First-principles data

According to RPBE//rev-vdW-DF2, MoOCl4 adsorbed on Mo(110) precovered with 23.2 B per nm² (1.12 nm² cell) (remark: the same calculation in rev-vdW-DF2 missed its lab check on clean surfaces; an adsorbed state may be short-lived) has an adsorption energy (negative if bound) of -0.68 eV. At the PBEsol with spin–orbit coupling + Landauer transport level, the symmetric tilt grain boundary in hcp Os with tilt axis [1-210] and grain boundary plane (10-16) (remark: the same calculation in r2SCAN missed its lab check) shows a specific resistance of 1.02 fΩ m², a mean electron reflection probability of 59.1 % and a Landauer conductance per area of 0.5789 ×10¹⁵ S/m². At the DFT (r2SCAN) level, tetragonal (P42/nmc) ZrO2 with Sr on 3.12% of the cation sites and compensating vacancies on 1.56% of the O sites (clamped to the polar phase's (111) plane at +2% biaxial strain, in its own lowest orientation, one quasi-random Zr31SrO63 cell) (remark: not checked against measurements; the tetragonal cell is distorted, and is tetragonal only on average) shows a mean optical permittivity of 4.97. According to HSE06-D3(BJ)//r2SCAN+rVV10, the etch step (*Ge)(*GeH)(*Si)SiH + H2O(g) → (*Ge)(*Si)SiH(OH) + *GeH2 (H2O breaking the Si-Ge dimer bond) on Si0.5Ge0.5(100)-(2×1), with one H on each dimer atom (at a site where one Si atom starts bonded to H at 1.49, Si at 2.36, Ge at 2.40, Ge at 2.45 Å, 1.22 nm² cell) (remark: not checked against measurements; one random arrangement of the alloy) has an adsorption energy before reaction (negative if bound) of -0.16 eV, a reaction energy (from the separated reactants to the product) of -0.62 eV and a reaction energy (from the separated reactants to the product, at the best site found) of -0.68 eV. According to transition-state theory on r2SCAN+rVV10 with PBEsol's prefactor, a single W adatom on Ru(0001) with Co in a quarter of its top layer (remark: not checked against measurements; the added element's arrangement is assumed) has a rate per path of hopping in the easiest direction (25 °C) of 0.051 s⁻¹, a rate per path of hopping in the easiest direction (100 °C) of 28 s⁻¹, a rate per path of hopping in the easiest direction (250 °C) of 38000 s⁻¹ and a rate per path of hopping in the easiest direction (400 °C) of 2.1e+06 s⁻¹. At the hybrid DFT (HSE06) level, SrAg2Si2 [I4/mmm] (r2SCAN structure) shows a product ρλ of resistivity and mean free path (constant mean free path, along a) of 17.5 ×10⁻¹⁶ Ω m², a product ρλ of resistivity and mean free path (constant mean free path, along c) of 12.7 ×10⁻¹⁶ Ω m² and a product ρλ of resistivity and mean free path (constant mean free path, from the conductivity's mean over directions) of 15.5 ×10⁻¹⁶ Ω m². According to rev-vdW-DF2, the elementary step CH3OH* → CH2OH* + H* at the Al/Ir-terminated (110) surface of IrAl (remark: this method missed its lab check) has an activation barrier from the adsorbed reactant of 0.83 eV and an energy of the transition state relative to the gas-phase reactant of 0.05 eV. At the LC-ωPBE-D3(BJ)/SMD//B3LYP-D4 with no outer waters level, the aqueous conversion of [Cu(C5H7O2)(OH)]⁻ (T-shaped, singlet, ligand bound by 2 carbonyl O) to [Cu(C5H7O2)(OH)]⁻ (linear, singlet, ligand bound by 1 carbonyl O) (ligand, in any protonation state: acetylacetonate) (remark: not checked against measurements) shows a standard Gibbs energy change at 25 °C of 1.7 kJ/mol. According to r2SCAN+rVV10, an α-In2Se3-type In2S3 monolayer (at -1% biaxial strain, uniform polarization reversal at fixed lattice) (remark: not checked against measurements) has a switching barrier of 17.81 meV per 5-atom cell. According to PBE0-D3(BJ)/SMD//B3LYP-D4 with 12 explicit outer waters, Cl⁻ substitution at [PtCl(OH)5]²⁻ in water (consuming H⁺ and giving [PtCl2(OH)4]²⁻ + H2O) (remark: not checked against measurements, and ωB97M-V/SMD's mean absolute error on binding constants is 1.8 log units) has a log10 of the equilibrium constant at 25 °C of 4.5. At the ωB97X-D3(BJ) level, gaseous NCl3⁺ (doublet, cation of: nitrogen trichloride) shows a Hirshfeld charge on the N atom of 0.07 e, a Hirshfeld charge on each Cl atom of 0.31 e, a Hirshfeld spin population on the N atom of 0.49 and a Hirshfeld spin population on each Cl atom of 0.17. At the ωB97M-V/SMD//B3LYP-D4 level, the sixth transition state in the aqueous cleavage of the Si-N bond of Si(NH2)F2-NHSiH3 (a cluster model of silicon nitride) by water (helped by H3PO4) (3 further explicit waters, etchant at 1 mol/L, associative path; at this point: Si-O forms) shows a Si-N Wiberg bond order (bond to the leaving group) of 0.51, an intrinsic atomic orbital charge on the central Si of 1.93 e, an intrinsic atomic orbital charge on the leaving N of -0.94 e and a Si-O Wiberg bond order (forming bond) of 0.08. At the DFT (r2SCAN) level, the point defect V_S in 2H-MoS2 (2H polytype, at the measured lattice, charge 0, atom: Mo with 5 S at 2.36 to 2.39 Å, 2.4 Å from the defect) (remark: the vacancy's electrons may be shared out unevenly) shows a Bader charge of Mo (ground state) of 1.07 e and a change in the Bader charge of Mo (from the perfect crystal) of -0.17 e. According to r2SCAN+rVV10, the etch step (*Si)SiCl3 + HCl(g) → *SiH + SiCl4(g) (HCl breaking the last Si-Si back bond; once the site has reacted with 2 HCl) on Si(111) capped by a monolayer of Cl, one on each topmost Si (1.15 nm² cell) (remark: includes the strain of a crowded layer) has a length of the new Si-H bond in the product of 1.47 Å. At the ωB97M-V//ωB97X-D3(BJ) level, gaseous MeCN (name: acetonitrile) shows a N 2p share of the orbital emptied by vertical ionization of 50 %, a C 2p share of the orbital emptied by vertical ionization of 40 %, a H 1s share of the orbital emptied by vertical ionization of 8 % and a root-mean-square radius of the orbital emptied by vertical ionization of 1.4 Å. According to DFT-PBEsol, indium-doped wurtzite Al0.75Sc0.25N (12.5% of cation sites) (stress-free, one quasi-random Al30Sc12In6N48 cell) (remark: the same calculation in HSE06 missed its lab check) has a calculated band gap (counting any defect levels) of 2.91 eV. At the optB88-vdW//PBE0-D3(BJ) level, the gas-phase reaction Ru(cymene)(tmm) → Ru(cymene) + tmm (cymene: p-cymene, tmm: trimethylenemethane) (remark: not checked against measurements; a species has a lower, rearranged form) shows a reaction enthalpy at 298 K of 508.6 kJ/mol. At the DLPNO-CCSD(T)/CBS//B3LYP-D4 plus ωB97M-V/SMD solvation level, the aqueous cleavage of the Si-H bond of Si(OSiH3)(SiH3)(OH)-H (a cluster model of silicon with oxygen) by OH⁻ (3 further explicit waters, etchant at 1 mol/L, associative path) (remark: this method missed its lab check; in ωB97M-V/SMD it lies below a neighboring minimum, so is no barrier from that side) shows a Gibbs energy of the third transition state relative to the separated reactants (H transfer, 25 °C) of 16.7 kJ/mol. According to harmonic transition-state theory on rev-vdW-DF2, the reaction (Cp)* → cyclo[CCHCHCHCH]* + H* on Rh(111) precovered with 3.0 I per nm² (1.01 nm² cell) (remark: this method missed its lab check on clean surfaces' barriers) has a log10 of the forward rate constant in s⁻¹ (200 °C) of 2.1, a log10 of the forward rate constant in s⁻¹ (300 °C) of 4.0, a log10 of the forward rate constant in s⁻¹ (400 °C) of 5.4 and a log10 of the backward rate constant in s⁻¹ (300 °C, per site at unit coverages) of 8.9. At the r2SCAN-D4//ωB97X-D3(BJ) level, the gas-phase dissociation Al(C5Me5)Me → AlMe + C5Me5 (remark: not checked against measurements) shows a bond dissociation energy at 0 K of 2.03 eV. At the r2SCAN+rVV10//rev-vdW-DF2 level, dissociation of adsorbed CH2NH2 into CH2NH* and H* on Si-terminated NiSi2(111) (remark: not checked against measurements) shows a reaction energy (each species adsorbed separately) of 0.12 eV. At the HISS level, low-density amorphous InGaZnO4 (4.75 g/cm³) with one O atom replaced by F (at an O site originally bonded to Ga at 1.81 Å, In at 2.05 Å, In at 2.21 Å, Fermi level at the conduction band minimum, against ½F2 and ½O2) (remark: a learned potential made the glass; not checked against measurements; one site in one model; may include the glass's own relaxation) shows a formation energy (charge +1) of 0.15 eV and a formation energy (charge -1) of 0.30 eV. According to PBEsol + Landauer transport, Cl substituting for Al at the Σ9 (221)[1-10] symmetric tilt grain boundary in CsCl-type RuAl (1.25 solute atoms per nm²) (remark: the same calculation in r2SCAN missed its lab check on pure metals' clean boundaries; may not be converged) has a specific resistance added to the clean boundary's of 0.219 fΩ m², a specific resistance of 1.04 fΩ m², a mean electron reflection probability of 58.8 % and a Landauer conductance per area of 0.5670 ×10¹⁵ S/m². According to r2SCAN+rVV10, rock-salt AlN doped with 41.7 at.% Y (cation basis) (stress-free, one quasi-random Al28Y20N48 cell) has a volume per cation site of 23.35 Å³. According to hybrid DFT (HSE06), the (H_i–H_i) defect complex in AlN (in its lowest form at each charge) (remark: the pair may not be bound; not checked against measurements) has a transition level above the valence band top at a hydrostatic volume change of -1.5% (+2/0) of 2.253 eV, a transition level above the valence band top at a hydrostatic volume change of +1.5% (+2/0) of 2.343 eV, a transition level above the valence band top at -2% biaxial strain in the (001) plane (+2/0) of 2.370 eV, a transition level above the valence band top at +2% biaxial strain in the (001) plane (+2/0) of 2.205 eV, a transition level above the valence band top at -1% strain under uniaxial stress along [100] in the most favourable orientation (+2/0) of 2.321 eV and a transition level above the valence band top at +1% strain under uniaxial stress along [100] in the most favourable orientation (+2/0) of 2.289 eV. According to r2SCAN+rVV10, polar orthorhombic (Pca21) HfO2 with Mg on 6.25% of the cation sites and compensating vacancies on 3.12% of the O sites (stress-free, one quasi-random Hf30Mg2O62 cell, uniform polarization reversal with the polar and spacer layers swapping roles) has a mean travel of the anions relative to the cations of 0.507 Å and an effective charge of an anion over its travel of -1.96 e. According to r2SCAN-D4//ωB97X-D3(BJ), electron-impact cracking of Ru(CO)2(NH3) gas to Ru(CO)(NH3)⁺ + CO + 2e⁻ (remark: not checked against measurements; a ground state's spin is unsure) has a thermochemical threshold energy at 0 K of 9.06 eV. At the DD-PBE0 level, F on O's site in amorphous In-Ga oxide (In:Ga = 1:2) (remark: a learned potential made the glass; not checked against measurements) shows a standard deviation over sites of the reaction energy of filling the O vacancy (from ½F2, charge 0 when empty and +1 when filled, Fermi level at the conduction band minimum) of 0.50 eV and a standard deviation over sites of the reaction energy of filling the O vacancy (from ½F2, charge +2 when empty and +1 when filled, Fermi level at the conduction band minimum) of 0.68 eV. At the CCSD(T)//ωB97X-D3(BJ) level, gaseous SeH(iPr) (name: hydrido(isopropyl)selenium) shows a vertical ionization energy of 8.77 eV. At the HSE06-D3(BJ)//r2SCAN+rVV10 with a ωB97M-V cluster correction level, the etch step (*N)2(*NH)SiH + HF(g) + H2O(g) → (*N)2SiHF···*NH2 + H2O(g) (HF adding across the Si-N back bond (to *NH), with H2O as the proton's relay) on β-Si3N4(0001) (NH2: 6.0 nm⁻², NH: 6.0 nm⁻²) (1.50 nm² cell) (remark: not checked against measurements) shows a co-adsorption energy of both molecules before reaction (negative if bound) of -1.06 eV, a reaction energy (from the separated reactants to the separated products) of -0.01 eV, a reaction energy (from the separated reactants to the adsorbed products, before desorption) of -0.61 eV and a desorption energy of the gaseous product of 0.60 eV. At the optB88-vdW//rev-vdW-DF2 level, the WAl5 (10-11) surface [P6322] (outer planes as cut: Al/Al/Al/Al at depths of 0.0/0.3/0.6/1.0 Å, number 3 by rising energy of 3 such terminations, which differ deeper down) (remark: not checked against measurements) shows a work function of 4.36 eV. At the a collision-limit estimate on ωB97M-V//PBE0-D3(BJ) with Lindemann falloff level, the gas-phase reaction AlHI2 → AlI2 + H (remark: not checked against measurements) shows a log10 of an upper bound on the rate constant in s⁻¹ (300 °C, in 100 Pa of N2) of -17.8.